{"compound": "β-Si3N4", "system": "defect pair of a nitrogen vacancy and an aluminum substitutional on silicon, charge +1, spin 1/2, on the N site with 3 Si at a mean 1.73 Å, about Cs symmetry, nucleus: Al with 3 N at 1.77 Å, part of the defect, 3.46 Å from the atom with the most spin", "method": "HSE06", "remark": "this charge is never the stable one; the isotropic part lacks core polarization", "a_iso(²⁷Al) [MHz]": 11.9, "²⁷Al dipolar hyperfine coupling b (A∥ = a_iso + 2b) [MHz]": 3.99}
{"compound": "SiO2/Si(001)", "system": "O atom (bonded to 2 Si at 1.61 to 1.62 Å with an angle of 139°; 5.7 Å into the amorphous SiO2 from the interface) in a stack", "method": "HSE06", "remark": "one small model of the interface", "ground-state intrinsic atomic orbital charge q_IAO of O [e]": -0.93}
{"compound": "alpha-quartz SiO2", "space_group": "P3_221, No. 154", "system": "defect pair of an oxygen vacancy and a germanium substitutional on silicon, charge -1, spin 1/2, about C1 symmetry, nucleus: O with 1 Si at 1.58 Å and 1 Ge at 1.84 Å, 1.84 Å from the atom with the most spin", "method": "HSE06", "remark": "a lower, rearranged state exists", "¹⁷O principal hyperfine coupling constant (smallest in magnitude) [MHz]": -22.5, "¹⁷O principal hyperfine coupling constant (middle by magnitude) [MHz]": -23.3, "¹⁷O principal hyperfine coupling constant (largest in magnitude) [MHz]": -34.7, "core-polarisation term of the isotropic ¹⁷O HFCC [MHz]": 2.13}
{"compound": "reaction Ru(cymene)(chd)* → Ru(cyclo[C(C(CH3)2)CHCHC(CH3)CHCH])(chd)* + H* on Ru(0001) precovered with 5.0 H per nm²", "system": "1.59 nm² cell, chd: 1,3-cyclohexadiene, cymene: p-cymene", "method": "rev-vdW-DF2", "remark": "the search may have missed a lower arrangement of the layer", "C-H bond length in the transition state (breaking bond) [angstrom]": 1.48, "absolute value of the transition-state imaginary frequency, frozen slab [cm^-1]": 830, "total net Bader charge of the adsorbed species in the TS geometry [e]": -0.20, "ZPE correction to the forward barrier [eV]": -0.13}
{"compound": "an isolated pair of neutral As and Sr atoms", "system": "lowest electronic state found, head-on collision, by centre-of-mass energy", "method": "scalar-relativistic Hartree-Fock", "remark": "not checked against measurements", "closest-approach distance at 3 eV [angstrom]": 2.157, "closest-approach distance at 10 eV [angstrom]": 1.777, "closest-approach distance at 30 eV [angstrom]": 1.449, "closest-approach distance at 100 eV [angstrom]": 1.128, "closest-approach distance at 300 eV [angstrom]": 0.853, "closest-approach distance at 1000 eV [angstrom]": 0.618}
{"compound": "bare Mo(110) surface", "system": "reaction [CH3O3S]* + MoO2Cl2 → Cl* + [CH3O3S]MoO2Cl* at a full inhibitor layer of methanesulfonic acid (bound by MeSO3H → CH3SO3* + ½ H2; 5.9 per nm²), 1.54 nm² surface unit cell", "method": "optB88-vdW//r2SCAN+rVV10", "remark": "not checked against measurements; the top may be a constrained point on the way into the layer", "transition-state energy relative to the separated reactants [eV]": 0.99, "activation barrier from the adsorbed state [eV]": 1.95}
{"compound": "TaN", "space_group": "P-62m", "system": "Ta migration by the vacancy mechanism, self-diffusion, rich limits set by the pure elements or spontaneous vacancies, ignoring other compounds", "method": "PBEsol on r2SCAN geometries", "remark": "the same calculation in r2SCAN missed its lab check; diffusion in real samples may be far faster", "Ta-rich activation energy for diffusion via equilibrium vacancies [eV]": 6.48, "N-rich activation energy for diffusion via equilibrium vacancies [eV]": 3.79}
{"compound": "Si-doped tetragonal Hf0.5Zr0.5O2 (P42/nmc) with 12.5% of the cation sites substituted", "system": "zero external stress, random alloy modelled by one Hf14Zr14Si4O64 SQS", "method": "LDA", "remark": "not checked against measurements; the tetragonal cell is distorted, and is tetragonal only on average; the cell is held, and may deform if free", "direction-averaged optical permittivity": 5.10}
{"compound": "gaseous HfCp2Cl2", "system": "name: dichlorobis(cyclopentadienyl)hafnium", "method": "ωB97X-D3(BJ)", "zero point energy (ZPE) [eV]": 4.736}
{"compound": "freestanding (001)-oriented tetragonal HfO2 (P42/nmc) thin film with a thickness of 6 cation layers", "system": "indexed with a = 3.6 Å, b = 3.6 Å, c = 5.2 Å, coverage of 1 HCl per 25 Å² on each surface", "method": "PBEsol on r2SCAN+rVV10 geometries", "remark": "not checked against measurements", "parent-crystal ΔE vs. bulk monoclinic (P21/c) [meV per cation]": 134.8}
{"compound": "a-InGaZnO4 at a low density of 5.53 g/cm³", "system": "In atom (with a share of the trapped electrons; neighbours O at 2.15, 2.15, 2.27 and 2.45 Å; nearest metal In at 2.97 Å; 3.25 Å from the defect) at interstitial H (charge -1; as a hydroxyl; nearest metals Ga at 2.4 Å, In at 2.6 Å, In at 2.7 Å, Ga at 2.7 Å and Ga at 2.9 Å)", "method": "r2SCAN", "remark": "a learned potential made the glass; metals trap two of the electrons, and in HSE06 such forms are almost never as stable as charge +1", "number of s electrons gained within the atom's sphere on introducing the defect": 0.17}
{"compound": "AlN", "system": "antimony substitutional on nitrogen, charge 0, atom: Al with 4 N at 1.92 to 1.94 Å, 3.1 Å from the defect", "method": "r2SCAN ΔSCF", "remark": "such values missed their lab check, which had only other elements", "EB(Al 2p) − EB(Al 2p, perfect crystal) [eV]": 0.36, "initial-state contribution to the Al 2p core-level shift relative to the perfect crystal [eV]": 0.43, "screening contribution to the Al 2p binding-energy shift with respect to the pristine crystal [eV]": -0.07}
{"compound": "β-ZrF4(100)", "system": "reaction Zr* + F* + Hacac(g) → Zr(acac)* + HF(g) at a top Zr atom (originally bonded to 6 F), 1.54 nm² cell", "method": "r2SCAN+rVV10", "remark": "not checked against measurements", "reaction energy of the ligand's uptake [eV]": -1.09}
{"compound": "ferroelectric Pca2_1 Hf0.5Zr0.5O2(001) film sandwiched between W(110) electrodes under short-circuit conditions", "system": "8 cation planes thick, ordered alloy, bcc W strained to fit the film, abrupt single-domain model, polarization counted from cubic fluorite, with Ti in place of all the outermost cations at its top interface, at the top electrode", "method": "LDA on r2SCAN+rVV10 geometries", "remark": "the same calculation in r2SCAN+rVV10 missed its lab check; includes any change in the interface's bonding", "ferroelectric modulation of the electron barrier height (polarisation away from minus towards the electrode) [eV]": -0.12}
{"compound": "reaction Sc(Me-amd)Cp2(g) + 5/2 [AlCl3]2(g) + 7 H2(g) → Al3Sc(s) + Al(Me-amd)Cl2(g) + AlCp(g) + CpH(g) + 13 HCl(g)", "system": "Me-amd: N,N'-dimethylacetamidinate", "method": "RPBE//rev-vdW-DF2", "remark": "this method missed its lab check, putting depositions too far uphill", "ΔE_rxn (electronic) [eV]": 15.63, "ΔG_rxn (200 °C, each gas at 1 bar) [eV]": 11.48, "ΔG_rxn (300 °C, each gas at 1 bar) [eV]": 10.62, "ΔG_rxn (400 °C, each gas at 1 bar) [eV]": 9.79}
{"compound": "bare W(110) surface", "system": "reaction MoCl5 → MoCl5* (between the inhibitors) at a full inhibitor layer of butylamine (bound by BuNH2 → C4H10N* + ½ H2; 6.1 per nm²), less one molecule per cell,, 1.48 nm² surface unit cell", "method": "optB88-vdW//r2SCAN+rVV10", "remark": "not checked against measurements; the adsorbed precursor is ionized, so this holds only at about one per cell; the top may be a constrained point on the way into the layer", "activation barrier from the adsorbed state [eV]": 0.84}
{"compound": "Sb-doped Pbcn Hf0.5Zr0.5O2 (12.5 cat.% Sb) with compensating O vacancies on 3.12% of O sites", "system": "zero external stress, random alloy modelled by one Hf14Zr14Sb4O62 SQS", "method": "PBEsol", "remark": "not checked against measurements", "smallest of the three pseudocubic lattice parameters [angstrom]": 4.983, "bpc (apc ≤ bpc ≤ cpc) [angstrom]": 5.209, "longest edge of the pseudocubic cell [angstrom]": 5.676}
{"compound": "Al(N(CH3)2)2Cp adsorbed on Al-terminated RuAl(100)", "method": "detailed balance with unit sticking on r2SCAN+rVV10//rev-vdW-DF2", "remark": "the same calculation in rev-vdW-DF2 missed its lab check on binding energies", "log10 of the thermal desorption rate constant k_des in s⁻¹ at 200 °C": -11.5, "log10 of the thermal desorption rate constant k_des in s⁻¹ at 300 °C": -5.6, "log10 of the thermal desorption rate constant k_des in s⁻¹ at 400 °C": -1.6}
{"compound": "reaction Ta((CH3)3CN)(N(CH3)2)* → Ta((CH3)3CN)* + N(CH3)2* on Si-terminated TaSi2(10-12)", "method": "rev-vdW-DF2", "remark": "this method puts whole depositions too far uphill", "ΔE of reaction with adsorbates at infinite separation [eV]": 0.38}
{"compound": "the Σ7 (321)[-111] symmetric tilt grain boundary in rock-salt TaC", "method": "PBEsol + Landauer transport", "remark": "the same calculation in r2SCAN missed its lab check on pure metals' clean boundaries", "area-specific resistance [fΩ m²]": 1.42, "average reflection probability R [%]": 61.0, "Landauer conductance per unit area [×10¹⁵ S/m²]": 0.4288}
{"compound": "Ta(N(CH3)2)3 adsorbed on Al3Ta(110) terminated by a plane of Al atoms", "method": "r2SCAN+rVV10//rev-vdW-DF2", "remark": "the same calculation in rev-vdW-DF2 missed its lab check", "formation energy taking Ta(s), CH4(g), NH3(g) and H2(g) as the reference states [eV]": 4.02}
{"compound": "a-Al2O3 (7.2 OH/nm²)", "system": "reaction O-H* + Mo(MeCp)(CO)2(NO) → O-Mo(CO)2(NO)* + MeCpH (Mo(MeCp)(CO)2(NO) = dicarbonyl(methylcyclopentadienyl)(nitrosyl)molybdenum) at a full inhibitor layer of acetylacetone (enol) (bound by Hacac + OH* → C5H7O2* + H2O; 3.6 per nm²), less one molecule per cell,, 1.11 nm² surface unit cell", "method": "HSE06-D3(BJ)//r2SCAN+rVV10", "remark": "not checked against measurements; one patch of a glass that a learned potential made; the slab has a lower form", "transition-state energy relative to the separated reactants [eV]": 1.41, "activation barrier from the adsorbed state [eV]": 2.08, "change in transition-state energy due to the inhibitor (inhibited − uninhibited, most favorable site on each) [eV]": 1.20, "adsorbed-product state energy with respect to the isolated reactants [eV]": 0.87, "reaction energy between isolated reactants and isolated products [eV]": 0.81}
{"compound": "non-crystalline TiSi2O6", "system": "one H2 molecule, static structure, most stable location in one simulation box, center-to-nearest-atom distance in undisturbed glass: 3.13 Å, shortest contact: H···O 2.84 Å", "method": "r2SCAN+rVV10", "remark": "a learned potential made the glass", "highest harmonic frequency of the guest (host atoms fixed) [cm^-1]": 4340, "harmonic vibrational frequency of the guest's 2nd highest mode with the glass atoms frozen [cm^-1]": 260, "rigid-host harmonic frequency ω of guest mode 3 (in descending order of frequency) [cm^-1]": 240, "ω_harm of the guest (4th highest mode, fixed host) [cm^-1]": 210, "ω_harm of the guest (5th highest mode, fixed host) [cm^-1]": 130}
{"compound": "clean NiSi(010) surface (indexed in Pnma with b as the shortest axis)", "system": "surface Ni atom (bonded to 5 Si, and to Ga of the adsorbate; 0.1 Å below the adsorbate-free surface's top heavy atom) beside intact adsorbed GaEt3, surface coverage 0.89 nm⁻²", "method": "r2SCAN+rVV10", "remark": "the thin slab distorts; the surface is metastable, as it has a lower form; partly dissociated, with a bond stretched by over 18%; at best metastable, as a reacted form is lower", "distance from Ni to its nearest bonded Si neighbour [angstrom]": 2.26, "distance from Ni to its farthest bonded Si neighbor [angstrom]": 2.61, "length of the Ni-Ga bond to the adsorbed species [angstrom]": 2.56}
{"compound": "SiHMe3 adsorbed on bare Pt(111)", "system": "associative (non-dissociative) adsorption at 0.94 nm⁻²", "method": "vdW-DF2", "remark": "the same calculation in r2SCAN+rVV10 missed its lab check; at best metastable, as a reacted form is lower in r2SCAN+rVV10", "E_slab+ads − E_slab − E_ads,free [eV]": -0.44}
{"compound": "interstitial O at the coincidence interface of B20 CoSi(001) with bcc Ta(110)", "system": "1.15 nm² of interface per solute atom, supercell with 6:15 surface cells, rotation angle 1°, in-plane strains in Ta of 2.7% and -3.2%", "method": "PBEsol", "remark": "the same calculation in r2SCAN missed its lab check; an idealized interface, with no sites tried inside the Ta; the interface was relaxed in a higher electronic state; the conductor would break within itself first", "Rice-Wang change in cleavage work per impurity atom (negative when embrittling), impurity left on the Ta side of the cleaved interface [eV]": -1.07}
{"compound": "gas-phase reaction MgCl(OtBu) → MgCl + OtBu", "method": "PBE0-D3(BJ)", "remark": "not checked against measurements", "enthalpy of bond dissociation at 298 K [kJ/mol]": 372.2, "ΔrS(298 K, 1 bar) [J/(mol K)]": 160}
{"compound": "indium zinc oxide (amorphous, 1 In per 3 Zn)", "system": "Zn atom (neighbours O at 1.91, 1.98, 1.99 and 2.05 Å; H at 2.24 Å; nearest metal Zn at 2.70 Å; 2.24 Å from the defect) at interstitial H (charge 0; as H on metal; nearest metals Zn at 1.7 Å, Zn at 2.0 Å, Zn at 2.2 Å, Zn at 2.7 Å and Zn at 2.8 Å)", "method": "r2SCAN", "remark": "a learned potential made the glass; the structure isn't a minimum in HSE06; the isotropic part lacks core polarization; this form is never the stable one in HSE06", "a_iso(⁶⁷Zn) [MHz]": -16.0, "⁶⁷Zn hyperfine principal value (smallest in magnitude) [MHz]": -14.6, "principal value of A(⁶⁷Zn) with the second-largest magnitude [MHz]": -16.4, "largest-magnitude principal value of the ⁶⁷Zn hyperfine tensor [MHz]": -17.1}
{"compound": "lone O atom on a substrate-free monolayer of hexagonal BN with one vacant N site", "system": "the relaxed defect's two sides differ, and one is called the upper, where it lands from below", "method": "RPBE-D3(0) on r2SCAN+rVV10 geometries", "net spin moment [μB]": 1}
{"compound": "gas-phase reaction Al(CH3CH(CH2)CH3)2(iPr-amd) → AlH(CH3CH(CH2)CH3)(iPr-amd) + CH3C(CH2)CH3", "system": "iPr-amd: N,N'-diisopropylacetamidinate", "method": "optB88-vdW//PBE0-D3(BJ)", "remark": "the same calculation in ωB97M-V missed its lab check", "reaction enthalpy at 298 K [kJ/mol]": 97.2}
{"compound": "gas-phase dissociative electron attachment e⁻ + AlH(nPr) → AlH⁻ + nPr", "method": "r2SCAN-D4//ωB97X-D3(BJ)", "remark": "not checked against measurements", "Eth (thermochemical, 0 K) [eV]": 1.45}
{"compound": "testibiopalladite (PdSbTe)", "system": "r²SCAN geometry", "method": "r2SCAN", "mean Fermi velocity vF [×10⁵ m/s]": 5.68}